| Compound | Space group | Case | Theory | Remark | Valence band maximum below the vacuum level [eV] |
|---|---|---|---|---|---|
| AgCd2GaSe4 | Cm | (010) surface, 8.4 Å film | HSE06 | - | 6.10 |
| ScTeI | P3m1 | sheet, 4 layers | r2SCAN+rVV10 | doubtful | 3.65 |
| CoPt₂O₆ | P3̄1m | (101̄1)-oriented surface, 12.0 Å film | HISS | doubtful | 5.42 |
| calcium monoaluminate | P2₁/m | (010)-oriented surface, 5.7 Å film | HSE06 | - | 6.37 |